Computed values

Crystal, Case, Theory, Remark, Result
"SiOCN (amorphous, 11 at% H, model formula Si40O40N18C10H14)", "reaction Si-O + H2S → Si-SH + H-O of one molecule with one Si-O bond, at a single typical bond 1.66 Å long, where the attacked Si has 2 Si–O, 1 Si–N and 1 Si–C bonds and the leaving O has 2 O–Si bonds 120° apart", rev-vdW-DF2 on r2SCAN+rVV10 geometries, the same calculation in r2SCAN+rVV10 missed its lab check on reaction energies; the glass is a bond-switching model; the attacked bond doesn't fully break, "ΔE_rxn (vs. free molecule + empty glass, negative = favourable) 2.23 eV"
amorphous La2Si2O7 network, "reaction La-O + CH3OH → La-OCH3 + H-O of one molecule with one La-O bond, one typical site with d(La–O) = 2.51 Å, CN(attacked La) = 7 O, CN(leaving O) = 1 Si + 2 La, angles at O = 97° and 136° to this bond", r2SCAN on r2SCAN+rVV10 geometries, the same calculation in r2SCAN+rVV10 missed its lab check on reaction energies; a learned potential made the glass; other bonds change too; the search is unsure in glasses with a metal; the molecule falls apart with no barrier, "ΔE_rxn (vs. free molecule + empty glass, negative = favourable) 1.60 eV"
Si40O70 model of amorphous SiOₓ with x = 1.75, "reaction Si-Si + NH3 → Si-NH2 + H-Si of one molecule with one Si-Si bond, Si–Si bond of 2.3 Å selected to give a low product energy, with 3 O and 1 Si around the attacked Si and 3 O plus 1 Si on the leaving Si, at angles of 110°, 110° and 111° to the bond", rev-vdW-DF2 on r2SCAN+rVV10 geometries, the same calculation in r2SCAN+rVV10 missed its lab check on reaction energies; the glass is a bond-switching model, "ΔE_rxn (vs. free molecule + empty glass, negative = favourable) -0.69 eV"
the reaction RhO(cod)* → Rh(cod)* + O* on Rh(100), "cod: 1,5-cyclooctadiene", rev-vdW-DF2, this method puts whole depositions too far uphill, reaction energy for separately adsorbed reactants and products -0.07 eV
removal of the CH3N(CH3)CH2CHN(CH3)CH3 ligand from adsorbed Ni(CH3N(CH3)CH2CHN(CH3)CH3) on Ni(111) to form Ni* + CH3N(CH3)CH2CHN(CH3)CH3*, -, r2SCAN+rVV10//rev-vdW-DF2, this method puts whole depositions too far uphill, reaction energy for separately adsorbed reactants and products 0.01 eV
*BF2 → *BF + *F over Ir(100), -, r2SCAN+rVV10//rev-vdW-DF2, not checked against measurements, reaction energy for separately adsorbed reactants and products 0.06 eV
dissociation of adsorbed Al(C2H5)F into Al(C2H5)* and F* on Al-terminated NiAl(100), -, rev-vdW-DF2, this method puts whole depositions too far uphill, reaction energy for separately adsorbed reactants and products -0.38 eV
SiH3N(CH3)2* → SiH2N(CH3)2* + H* on Co/Si-terminated CoSi2(110), -, RPBE//rev-vdW-DF2, "not checked against measurements; an adsorbed state has a lower form, perhaps behind a barrier", reaction energy for separately adsorbed reactants and products -0.63 eV
reaction AlH2(Cp)* → AlH(Cp)* + H* on Al/Cu-terminated η2-CuAl(001) (axes b < c < a), -, r2SCAN+rVV10//rev-vdW-DF2, this method puts whole depositions too far uphill, reaction energy for separately adsorbed reactants and products 0.42 eV
the reaction Al(CH3CH(CH2)CH3)(CH3O)* → Al(CH3CH(CH2)CH3)* + CH3O* on Al-terminated D023-ZrAl3(110), -, optB88-vdW//rev-vdW-DF2, this method puts whole depositions too far uphill, reaction energy for separately adsorbed reactants and products 0.25 eV
reaction Ni(CH2CHCH2)* + H* → Ni* + CH3CHCH2* on Al-terminated Ni2Al3(10-11), -, optB88-vdW//rev-vdW-DF2, this method puts whole depositions too far uphill, reaction energy for separately adsorbed reactants and products 0.09 eV
"Al(CH3CH(CH2)CH3)2 + RuF5 → Al(CH3CH(CH2)CH3)2F + RuF4 (all species adsorbed, RuAl(110), Al/Ru termination)", -, r2SCAN+rVV10//rev-vdW-DF2, this method puts whole depositions too far uphill; the energy of spin polarization is rev-vdW-DF2's; the slab's lower magnetic state isn't used, reaction energy for separately adsorbed reactants and products -1.53 eV
β-Si3N4(0001) with respective NH2 and NH surface densities of 6.0 and 6.0 nm⁻², "reaction N-SiH2I* + NH2 → N-SiH2(NH2)* + I (ligand's substitution by a radical; following N-H* + SiH2I2 → N-SiH2I* + HI; the grafted Si is bonded to one NH of the surface), simulation cell of area 1.50 nm²", r2SCAN+rVV10, "not checked against measurements; the products apart lie too high, without the free I atom's spin-orbit coupling", reaction energy with reactants and products at infinite separation -0.90 eV; energy of desorption of the volatile reaction product 0.47 eV
reaction N2H4* → 2 NH2* on Mo(110) precovered with 1.1 PhMe per nm², A = 1.75 nm², optB88-vdW//rev-vdW-DF2, not checked against measurements, reaction energy for separately adsorbed reactants and products -2.75 eV
"amorphous Si28B6P4O75 (BPSG, 3 B : 2 P : 14 Si)", "reaction P-O + HCl → P-Cl + H-O of one molecule with one P-O bond, lowest of all such bonds tested", rev-vdW-DF2 on r2SCAN+rVV10 geometries, the same calculation in r2SCAN+rVV10 missed its lab check on reaction energies; the glass is a bond-switching model, "ΔE_rxn (vs. free molecule + empty glass, negative = favourable) -0.10 eV"
elementary step Ta(CH3O)(NH2)* → Ta(CH3OH)(NH)* on the N termination of ε-TaN(10-11), -, r2SCAN+rVV10//rev-vdW-DF2, this method puts whole depositions too far uphill, reaction energy for separately adsorbed reactants and products 1.20 eV
"SiH2Cl2(ads) → SiHCl2(ads) + H(ads) on Si-terminated PtSi(011), axes b < a < c, at an Pt precoverage of 17.7 nm⁻²", A = 1.58 nm², r2SCAN+rVV10//rev-vdW-DF2, not checked against measurements; an adsorbed state may be short-lived; it may split as it lands, reaction energy for separately adsorbed reactants and products -1.35 eV
otherwise clean Si(001)-2×1 with rebonded SB steps, "reaction CH3* + H* → CH4(g) (recombinative desorption) at the two atoms of the upper terrace's last dimer (Si-CH3 and Si-H), 4.73 nm² cell", HSE06-D3(BJ)//r2SCAN+rVV10, "not checked against measurements; the steps were kept buckled, though a level form with spins is lower in some methods", "reaction energy, final state = products on the surface before desorption 1.65 eV"
CH2OH(ads) → CHOH(ads) + H(ads) on tetragonal MoSi2(110) (Mo/Si termination), -, RPBE//rev-vdW-DF2, not checked against measurements, reaction energy for separately adsorbed reactants and products 0.35 eV
reaction Cu(acac)2* → Cu(CH3C(O)CHC(CH2)O)(acac)* + H* on Al/Cu-terminated θ-CuAl2(101), acac: acetylacetonate, rev-vdW-DF2, this method puts whole depositions too far uphill, reaction energy for separately adsorbed reactants and products 0.23 eV
reaction NH3* → NH2* + H* on Ru(0001) precovered with 1.3 hfac per nm², "1.59 nm² cell, hfac: hexafluoroacetylacetonate", rev-vdW-DF2, not checked against measurements, reaction energy for separately adsorbed reactants and products 0.24 eV
reaction Hf(N(CH3)2)2Cp(NH)* → Hf(N(CH3)2)2CpN* + H* on Hf/N-terminated HfN(100), -, optB88-vdW//rev-vdW-DF2, this method puts whole depositions too far uphill, reaction energy for separately adsorbed reactants and products 0.28 eV
OH-terminated α-cristobalite SiO2(101) with 4.9 OH nm⁻² as single silanols, "reaction O-Pd(acac)* + HCOOH → O-Pd(O2CH)* + Hacac (co-reactant's ligand exchange; following O-H* + Pd(acac)2 → O-Pd(acac)* + Hacac; the grafted Pd is bonded to one O and one OH of the surface), simulation cell of area 1.63 nm²", HSE06-D3(BJ)//r2SCAN+rVV10 with a ωB97M-V cluster correction, not checked against measurements; other bonds change too, reaction energy with reactants and products at infinite separation 1.07 eV; energy of desorption of the volatile reaction product 0.59 eV
bond-breaking step SiClCH3* → CH3* + SiCl* on C54-TiSi2(131) (a < b < c) terminated in Si/Ti, -, RPBE//rev-vdW-DF2, not checked against measurements, reaction energy for separately adsorbed reactants and products 0.10 eV